DFT results

Within r²SCAN, AlMnNi2 (I4/mmm) is found to have an unscreened Drude plasma energy of 6.81 eV, a lowest unscreened intraband plasma energy over electric-field directions of 6.29 eV, a lowest-energy plasmon of 16.37 eV, a solar absorptance at zero transmittance of 40 %, a visible light transmittance of a 10 nm film of 34 % and a spectral width of the hyperbolic regime of 0.00 eV.